DFT results

crystal	symmetry	theory	R(450 nm) [%]	R(550 nm) [%]	R(633 nm) [%]	R(650 nm) [%]
Mn₂Fe₄GeSi	P4̄m2	r2SCAN	50	52	53	53
SrY₃Al₈	R3m	r2SCAN	56	63	59	59
Ba₂Pd₃ZnSn₄	P4̄m2	r2SCAN	42	57	62	62
Zn2In3Ga7	P2/m	r2SCAN	84	84	83	83
ScPd₂AgAl₂	P3̄m1	r2SCAN	40	50	62	65
YScAu₂Ga₂	P3̄m1	r2SCAN	43	50	51	50
Cu₂S	Imm2	r2SCAN	39	34	31	31
Sr₄Pd₂Ag₃	C2/m	r2SCAN	40	56	63	64